Computed values

- a-Al₂O₃ (7.2 OH/nm²), reaction O-[C4H12NSi]* + MoF6 → O-MoF5* + [C4H12NSi]F at a full inhibitor layer of bis(dimethylamino)dimethylsilane (bound by SiMe2(NMe2)2 + H* → SiC4H12N* + C2H7N; 1.8 per nm²), less one molecule per cell,, 1.11 nm² periodic slab model: r2SCAN+rVV10 (remark: not checked against measurements; from a constrained structure, not a true saddle; one patch of a glass that a learned potential made; the slab has a lower form) energy of the transition state with respect to the separated reactants -0.23 eV, activation barrier relative to the adsorbed state 1.03 eV
- clean W(110) surface, reaction Ru(EtCp)2 → C14H17Ru* + H* (by C-H scission; Ru(EtCp)2 = bis(ethylcyclopentadienyl)ruthenium) at a full inhibitor layer of acetylacetone (enol) (bound by Hacac → C5H7O2* + ½ H2; 2.7 per nm²), less one molecule per cell,, 1.48 nm² periodic slab model: optB88-vdW//r2SCAN+rVV10 (remark: not checked against measurements; a spectator ligand has slipped on or left its metal) energy of the transition state with respect to the separated reactants -0.75 eV, activation barrier relative to the adsorbed state 0.60 eV, E_TS(inhibited) − E_TS(uninhibited), each at its best site 2.37 eV, E(adsorbed products) − E(separated reactants) -1.61 eV
- a-As₂Se₃, reaction As-Se + H2O → As-OH + H-Se of one molecule with one As-Se bond, avg. over 3 typical bond sites: rev-vdW-DF2 on r2SCAN+rVV10 geometries (remark: barely checked against measurements; a learned potential made the glass; probably about 0.2 eV too low, to judge by coupled cluster on molecules; at some sites the attacked bond doesn't fully break) transition-state energy relative to the gas-phase molecule and pristine glass 1.20 eV, reaction barrier measured from the molecule's most stable state beside the bond 1.43 eV
- bare TiN(100), reaction [C4H10N]* + Ru(tmm)(CO)3 → [C4H10N]Ru(tmm)(CO)2* + CO (Ru(tmm)(CO)3 = tricarbonyl(trimethylenemethane)ruthenium) at a full inhibitor layer of butylamine (bound by BuNH2 → C4H10N* + ½ H2; 5.6 per nm²), less one molecule per cell,, 1.78 nm² cell: optB88-vdW//r2SCAN+rVV10 (remark: not checked against measurements; a higher saddle may lie on the way; a spectator ligand has slipped on or left its metal; an unconfirmed saddle) energy of the transition state with respect to the separated reactants 1.54 eV
- bare Ru(0001), reaction Ru(tmm)(CO)3 → C7H5O3Ru* + H* (by C-H scission; Ru(tmm)(CO)3 = tricarbonyl(trimethylenemethane)ruthenium) at a full inhibitor layer of butylphosphonic acid (bound by BuPO3H2 → PC4H10O3* + ½ H2; 5.7 per nm²), 1.57 nm² cell: rev-vdW-DF2//r2SCAN+rVV10 (remark: not checked against measurements; a surface atom is drawn up, over an unknown barrier; from a constrained structure, not a true saddle; its electronic state is in doubt; the reference layer relaxed to a lower form) energy of the transition state with respect to the separated reactants 7.98 eV, activation barrier relative to the adsorbed state 8.31 eV, E_TS(inhibited) − E_TS(uninhibited), each at its best site 11.02 eV
- clean Mo(110) surface, reaction Ru(EtCp)2 → C14H17Ru* + H* (by C-H scission; Ru(EtCp)2 = bis(ethylcyclopentadienyl)ruthenium) at a full inhibitor layer of ethanol (bound by EtOH → C2H5O* + ½ H2; 5.9 per nm²), 1.54 nm² periodic slab model: r2SCAN+rVV10 (remark: not checked against measurements; an unconfirmed saddle) energy of the transition state with respect to the separated reactants 0.68 eV, activation barrier relative to the adsorbed state 1.37 eV, E_TS(inhibited) − E_TS(uninhibited), each at its best site 3.77 eV
- Si(100)-(2×1), with one Br on each dimer atom, etch step (*Si)2SiBr2 + Br(g) → (*Si)SiBr3 + *Si• (Br• breaking the Si-Si back bond; once the site has reacted with 1 Br2), 1.18 nm² cell: rev-vdW-DF2//r2SCAN+rVV10 (remark: r2SCAN+rVV10 missed its lab check on barriers; a barrierless path may exist; a lower path may exist; includes the strain of a crowded layer; one ligand starts as a bridge to another atom; other bonds change too; semilocal DFT tends to lower or remove radicals' barriers; the saddle covers only part of the step; without the halogen atom's spin-orbit coupling) E_TS − E_separated reactants -0.04 eV
- native oxide of tungsten, modeled as amorphous WO₃ with 4.1 OH per nm², reaction [C4H9O3P]H* + Ru(EtCp)2 → [C4H9O3P]Ru(EtCp)* + EtCpH (Ru(EtCp)2 = bis(ethylcyclopentadienyl)ruthenium) at a full inhibitor layer of butylphosphonic acid (bound by BuPO3H2 + OH* → PC4H10O3* + H2O; 1.4 per nm²), less one molecule per cell,, 1.46 nm² periodic slab model: rev-vdW-DF2//r2SCAN+rVV10 (remark: not checked against measurements; one patch of a glass that a learned potential made) energy of the transition state with respect to the separated reactants 1.11 eV, activation barrier relative to the adsorbed state 2.30 eV, E(adsorbed products) − E(separated reactants) -0.04 eV, ΔE_r for non-interacting reactants going to non-interacting products 1.96 eV
- NH₂/NH-terminated amorphous Si₃N₄ (4.3 NH₂/nm², 4.3 NH/nm²), reaction N-H* + HfCl4 → N-HfCl3* + HCl at a full inhibitor layer of butyltrihydroxysilane (bound by Si(nBu)(OH)3 + NH2* → SiC4H11O3* + NH3; 3.4 per nm²), 1.16 nm² periodic slab model: optB88-vdW//r2SCAN+rVV10 (remark: not checked against measurements; an unconfirmed saddle; its edge-sharing tetrahedra may be unusually reactive; one patch of a glass that a learned potential made; the slab has a lower form) energy of the transition state with respect to the separated reactants 1.38 eV, activation barrier relative to the adsorbed state 2.41 eV, E_TS(inhibited) − E_TS(uninhibited), each at its best site 2.61 eV
- a-SiO₂, reaction Si-O + HF → Si-F + H-O of one molecule with one Si-O bond, scission of a representative 1.63 Å bond, with 4 O around the attacked silicon and 2 Si subtending 128° at the leaving oxygen: r2SCAN on r2SCAN+rVV10 geometries (remark: barely checked against measurements; a learned potential made the glass; probably about 0.2 eV too low, to judge by coupled cluster on molecules) transition-state energy relative to the gas-phase molecule and pristine glass 0.96 eV, reaction barrier measured from the molecule's most stable state beside the bond 1.28 eV
- hydroxylated monoclinic ZrO₂ (1̄11) surface with a bridging OH density of 4.5 nm⁻², reaction [C2H3O2]* + Hf(NMe2)4 → NMe2* + [C2H3O2]Hf(NMe2)3* (Hf(NMe2)4 = tetrakis(dimethylamido)hafnium) at a full inhibitor layer of acetic acid (bound by AcOH + OH* → C2H3O2* + H2O; 4.5 per nm²), less one molecule per cell,, 1.33 nm² periodic slab model: optB88-vdW//r2SCAN+rVV10 (remark: not checked against measurements; an unconfirmed saddle) energy of the transition state with respect to the separated reactants 0.01 eV, activation barrier relative to the adsorbed state 1.25 eV
- a-La₂Si₂O₇, reaction La-O + H2O → La-OH + H-O of one molecule with one La-O bond, one typical site: 2.51 Å bond, attacked La with 7 O neighbors, leaving O with 1 Si and 2 La neighbors, angles to the bond 97° and 136°: rev-vdW-DF2 on r2SCAN+rVV10 geometries (remark: barely checked against measurements; a learned potential made the glass; other bonds change too; probably about 0.2 eV too low, to judge by coupled cluster on molecules; the search is unsure in glasses with a metal) transition-state energy relative to the gas-phase molecule and pristine glass 0.43 eV, reaction barrier measured from the molecule's most stable state beside the bond 0.60 eV
- amorphous MoO₃ with 4.1 OH/nm² (model of the native oxide on Mo), reaction O-H* + Ru(acac)3 → O-Ru(acac)2* + Hacac (Ru(acac)3 = tris(acetylacetonato)ruthenium), 1.46 nm² periodic slab model: optB88-vdW//r2SCAN+rVV10 (remark: r2SCAN+rVV10 missed its lab check on barriers; from a constrained structure, not a true saddle; one patch of a glass that a learned potential made) energy of the transition state with respect to the separated reactants -1.08 eV
- Cu₂O(100) model of the Cu native oxide, with 5.6 bridging OH sites per nm², reaction [C2H5O]* + Ru(EtCp)2 → EtCp* + [C2H5O]Ru(EtCp) (Ru(EtCp)2 = bis(ethylcyclopentadienyl)ruthenium) at a full inhibitor layer of ethanol (bound by EtOH + OH* → C2H5O* + H2O; 5.6 per nm²), 1.43 nm² periodic slab model: rev-vdW-DF2//r2SCAN+rVV10 (remark: not checked against measurements; from a constrained structure, not a true saddle) energy of the transition state with respect to the separated reactants 5.38 eV, activation barrier relative to the adsorbed state 5.87 eV
- non-crystalline SiO₂ with 1 mol of OH per 6 mol of Si (simulation cell Si₃₆O₇₅H₆), reaction Si-OH + HF → Si-F + H2O of one molecule with one Si-OH bond, one site selected for a low-lying product, d(Si–O) = 1.6 Å, ∠Si–O–H = 118°, attacked Si with 4 O neighbors, leaving O with 1 H and 1 Si: PBE0-D3(BJ) on r2SCAN+rVV10 geometries (remark: barely checked against measurements; the glass is a bond-switching model; probably about 0.2 eV too low, to judge by coupled cluster on molecules; the highest of 2 saddles) transition-state energy relative to the gas-phase molecule and pristine glass 0.91 eV, reaction barrier measured from the molecule's most stable state beside the bond 1.15 eV
- a-HfO₂ (6.7 OH/nm²), reaction [C4H9N]H* + HfCp(NMe2)3 → [C4H9N]Hf(C5H5)(NMe2)2* + HNMe2 (HfCp(NMe2)3 = (cyclopentadienyl)tris(dimethylamido)hafnium) at a full inhibitor layer of butylamine (bound by BuNH2 + OH* → C4H10N* + H2O; 4.2 per nm²), 1.19 nm² periodic slab model: ωB97M-V//r2SCAN+rVV10 (remark: not checked against measurements; a higher saddle may lie on the way; one patch of a glass that a learned potential made) energy of the transition state with respect to the separated reactants 1.92 eV, activation barrier relative to the adsorbed state 2.91 eV